Simulation summary

r2SCAN gives Sr2CoScAsO3 [#129] a saturation magnetisation μ_0M_s of 0.054 T and a spin polarization at the Fermi level of 35 %.
r2SCAN+U shifted to the HSE06 gap predicts that Li4ScCrO6 [#5] has a n(589 nm) at 39° from c of 2.32, a n (E ∥ b, λ = 589 nm) of 2.58 and a refractive index at 589 nm for light polarized at 20° to a of 2.86.
r2SCAN predicts that Sc6Rh5Ga [#71] has a real permittivity ε′ at 633 nm of -4.7 and an imaginary part of the dielectric function at 633 nm of 7.9.
r2SCAN predicts that Ba3(BO3)2 [C2/m] has a 11 component of the elastic stiffness tensor in Voigt notation of 157 GPa, a 12 component of the elastic stiffness tensor in Voigt notation of 43.6 GPa, a 13 component of the elastic stiffness tensor in Voigt notation of 40.8 GPa, a 22 component of the elastic stiffness tensor in Voigt notation of 144 GPa, a 23 component of the elastic stiffness tensor in Voigt notation of 52.7 GPa and a 33 component of the elastic stiffness tensor in Voigt notation of 54.2 GPa.